DFT results

- aminated monoclinic HfO2(001), with 3.8 bridging NH2 and 3.8 bridging OH per nm², N atom (bonded to 3 H, and to Hf of the surface; donating an H bond to O) of intact adsorbed NH3, coverage 0.95 per nm²: HSE06 ΔSCF on r2SCAN+rVV10 geometries (remark: its lab check passed, but had no case like this; the surface is metastable, as it has a lower form) core-level N 1s binding energy (from the vacuum level of the adsorbate-free surface, calibrated to one measured line) 405.07 eV
- hydroxylated w-ZnO(10-10), 3.0 OH_t + 3.0 OH_b + 3.0 H2O per nm², N atom (in C8H24N4Ta; bonded to 2 C and Ta; one of 4 alike) of the adsorbed product of the step O-H* + Ta(NMe2)5 → O-Ta(NMe2)4* + HNMe2, coverage 0.75 per nm²: PBEsol ΔSCF on r2SCAN+rVV10 geometries (remark: its lab check passed, but had no case like this; the product may have lower forms) core-level N 1s binding energy (from the vacuum level of the adsorbate-free surface, calibrated to one measured line) 402.32 eV
- amorphous Al2O3 with 7.2 OH groups/nm², N atom (in C12H33N4Zr; bonded to H, 2 C and Zr; donating an H bond to O) of reacted Zr(NEtMe)4 (turned into C12H33N4Zr (with H from the slab, on O)), coverage 0.45 per nm²: HSE06 ΔSCF on r2SCAN+rVV10 geometries (remark: its lab check passed, but had no case like this; one small patch, and a learned potential made the glass; the surface is metastable, as it has a lower form; other products may be lower) core-level N 1s binding energy (from the vacuum level of the adsorbate-free surface, calibrated to one measured line) 404.77 eV
- (0001) face of beta-Si3N4 bearing 6.0 OH and 6.0 NH species per square nanometre, N atom (in C8H25N4Ti; bonded to H, 2 C and Ti; donating an H bond to O) of reacted Ti(NMe2)4 (turned into C8H25N4Ti (with H from the slab, on O)), coverage 0.67 per nm²: r2SCAN ΔSCF on r2SCAN+rVV10 geometries (remark: its lab check passed, but had no case like this; the surface is metastable, as it has a lower form; other products may be lower) core-level N 1s binding energy (from the vacuum level of the adsorbate-free surface, calibrated to one measured line) 405.62 eV, core-level N 1s binding-energy shift (relative to the substrate's own line) 2.79 eV, initial-state part of the N 1s shift (relative to the substrate's own line) 1.97 eV, final-state (screening) part of the N 1s shift (relative to the substrate's own line) 0.82 eV
- bare AlN(10-10), surface N atom (bonded to 3 Al, and to Zr of the adsorbate; 0.1 Å above the adsorbate-free surface's top heavy atom) beside reacted ZrCp(NMe2)3 (split into C9H17N2Zr (on Al and N) and C2H6N (on Al)), coverage 0.59 per nm²: PBEsol ΔSCF on r2SCAN+rVV10 geometries (remark: its lab check passed, but had no case like this; other products may be lower) core-level N 1s binding energy (from the vacuum level of the adsorbate-free surface, calibrated to one measured line) 401.75 eV, core-level N 1s binding-energy shift (relative to the substrate's own line) 0.40 eV
- clean TiN(100), N atom (in C4H10N; bonded to 2 C, and to Ti of the surface) of the adsorbed product of the step Ta(NtBu)(NEt2)3 → Ta(NtBu)(NEt2)2* + NEt2*, coverage 0.86 per nm²: RPBE ΔSCF on r2SCAN+rVV10 geometries (remark: its lab check passed, but had no case like this; the product may have lower forms; the hole is probably overscreened in this small cell) core-level N 1s binding energy (from the Fermi level, calibrated to one measured line) 397.82 eV, core-level N 1s binding-energy shift (relative to the substrate's own line) 0.60 eV
- TiN(111)/orthorhombic Hf0.5Zr0.5O2/TiN(111) stack with 5.6 additional O atoms per nm², N atom (bonded to 3 Ti at 1.93 to 2.00 Å and 1 Hf at 2.08 Å; 2.3 Å from the defect's centre; 0.7 Å outside the electrode's outer plane that the polarization points towards) at interstitial F (1.6 Å into the electrode from the electrode's outer plane that the polarization points towards) in a stack: PBEsol ΔSCF on r2SCAN geometries (remark: atoms' shifts narrowly missed their lab check; one small model of the interface; the oxide has a head-to-head domain wall; includes a wider rearrangement of the stack; atoms move off their sites; the defect has rebonded away from its first site) core-level N 1s binding energy (from the Fermi level, calibrated to one measured line) 396.28 eV, core-level N 1s binding-energy shift (relative to the mean line inside the electrode without the defect) -0.96 eV, initial-state part of the N 1s shift (relative to the mean line inside the electrode without the defect) -1.15 eV, final-state (screening) part of the N 1s shift (relative to the mean line inside the electrode without the defect) 0.19 eV
- TiN(001)/a-Ta2O5/TiN(001) stack with 5.2 extra O atoms per nm², added N atom (bonded to 1 Ti at 1.77 Å and 1 Ta at 1.88 Å with an angle of 169°; 2.0 Å into the amorphous Ta2O5 from the electrode's outer plane) at N on O's site (2.0 Å into the amorphous Ta2O5 from the electrode's outer plane) in a stack: r2SCAN ΔSCF (remark: atoms' shifts narrowly missed their lab check; one small model of the interface) core-level N 1s binding energy (from the Fermi level, calibrated to one measured line) 395.31 eV, core-level N 1s binding-energy shift (relative to the mean line inside the electrode without the defect) -1.96 eV
- Si(100)-(2×1) with every dimer capped by one NH2 and one H, the NH2 groups aligned on one side of the row, surface N atom (bonded to 2 H and Si, and to Ta of the adsorbate; donating an H bond to N; 0.1 Å below the adsorbate-free surface's top heavy atom) beside intact adsorbed TaCl5, coverage 0.85 per nm²: r2SCAN ΔSCF on r2SCAN+rVV10 geometries (remark: its lab check passed, but had no case like this) core-level N 1s binding energy (from the vacuum level of the adsorbate-free surface, calibrated to one measured line) 403.22 eV
- silanol-terminated SiO2 (α-cristobalite, (101) face) with 4.9 single ≡Si–OH sites per nm², N atom (in C2H6NSb; bonded to 2 C and Sb) of the adsorbed product of the step O-Sb(NMe2)2* + H → O-Sb(NMe2)* + HNMe2 (earlier: Sb(NMe2)3 binds at O-H and loses NMe2 as HNMe2), coverage 0.61 per nm²: PBEsol ΔSCF on r2SCAN+rVV10 geometries (remark: its lab check passed, but had no case like this; the product may have lower forms; less sure, as electrons probably drifted into a level that the hole pulls down) core-level N 1s binding energy (from the vacuum level of the adsorbate-free surface, calibrated to one measured line) 403.89 eV
- Si0.5Ge0.5(100)-p(2×2) (clean, asymmetric-dimer model), N atom (in C6H18N3Sn; bonded to 2 C and Sn, and to Si of the surface) of reacted Sn(NMe2)4 (split into C6H18N3Sn (on Ge and Si) and C2H6N (on Si)), coverage 0.82 per nm²: r2SCAN ΔSCF on r2SCAN+rVV10 geometries (remark: its lab check passed, but had no case like this; one random arrangement of the alloy; other products may be lower) core-level N 1s binding energy (from the vacuum level of the adsorbate-free surface, calibrated to one measured line) 404.28 eV
- hydroxylated m-ZrO2(001) at a bridging OH coverage of 7.5 nm⁻², N atom (in C6H17HfN2O; bonded to 2 C and Hf; one of 2 alike) of the adsorbed product of the step O-Hf(NEtMe)3* + H2O → O-Hf(NEtMe)2(OH)* + HNEtMe (earlier: Hf(NEtMe)4 binds at O-H and loses NEtMe as HNEtMe), coverage 0.93 per nm²: r2SCAN ΔSCF on r2SCAN+rVV10 geometries (remark: its lab check passed, but had no case like this; the product may have lower forms) core-level N 1s binding energy (from the vacuum level of the adsorbate-free surface, calibrated to one measured line) 402.14 eV